First-principles data

PBEsol predicts that BaAg<sub>2</sub>As<sub>2</sub> (#139) has a theoretical energy band gap of 0.00 eV.
HSEsol gives Ti<sub>4</sub>CoNi<sub>8</sub>Al<sub>3</sub> (#123) (under an applied pressure of 8 GPa) a theoretical energy band gap of 0.00 eV.
LC-ωPBE predicts that Mo<sub>3</sub>WSe<sub>12</sub> (#8) has a theoretical energy band gap of 4.78 eV.
Experiment gives S (orthorhombic, Fddd) at ambient pressure a band gap of 2.6 eV. LDA gives S (#15) (under an applied pressure of 8 GPa) a theoretical energy band gap of 1.43 eV.
HSE06 gives Sr<sub>5</sub>Cu (#123) a theoretical energy band gap of 0.00 eV.
HSE06 gives V<sub>3</sub>Cr<sub>3</sub>Sb<sub>2</sub> (#155) (under an applied pressure of 20 GPa) a theoretical energy band gap of 0.00 eV.
HSE06 gives Cu<sub>2</sub>ZnSiS<sub>3</sub>Te (#8) (Cm ordered phase, 50% dissimilar pairs) a theoretical energy band gap of 1.89 eV.
HSE06 gives Sc<sub>3</sub>GaAl<sub>3</sub>N<sub>7</sub> (#160) (ε = +2% along [1-100], all other strain components zero) a theoretical energy band gap of 2.15 eV.